monoclinic C4H14Cl2N2O [C2/c] / r2SCAN+rVV10 / electron density-of-states effective mass 0.76 m_0 / CB effective density of states at 300 K 1.7e+19 cm⁻³ / spacing of the two lowest CBs 0.45 eV / mh* 14 m_0 / density-of-states mass md* for holes 16 m_0 / NV (300 K) 1.6e+21 cm⁻³
monoclinic Ba6PN2F3 [C2/m] / r2SCAN+rVV10 / electron density-of-states effective mass 1.5 m_0 / CB effective density of states at 300 K 4.6e+19 cm⁻³ / spacing of the two lowest CBs 0.36 eV / mh* 6.3 m_0 / density-of-states mass md* for holes 7.8 m_0 / NV (300 K) 5.4e+20 cm⁻³